DFT results

| Crystal | Symmetry | System | Theory | Result |
|---|---|---|---|---|
| B1 Cu2 Rh4 Sc2 | I4/mmm, tetragonal | carbon dopant on a boron site, 1 in every 4 substituted | r²SCAN | unit cell dimension a 5.723 Å; cell parameter along the c axis 7.453 Å; average distance from the impurity site to the 6 nearest atoms 1.998 Å; ΔV/V (per-atom volumes) -0.231 % |
| Ag3 Ge1 Mg4 | R-3m, rhombohedral | neutral missing germanium atom, supercell of 32 atoms | r²SCAN | N(E) within ~0.4 eV of EF 0.292 states/eV per atom |
| C1 N2 Si3 W6 | P2, monoclinic | - | PET-MAD-S 1.6 (machine-learned potential) | speed of sound (shear waves, polycrystal) 3.050 km s⁻¹; θD from elastic constants 432.7 K |
| Ag3 Pt1 | Pm-3m, cubic | iron dopant on a silver site, 16.7% Fe-doped | r²SCAN | average distance from the impurity site to the 12 nearest atoms 2.840 Å; ΔV/V (per-atom volumes) -2.890 % |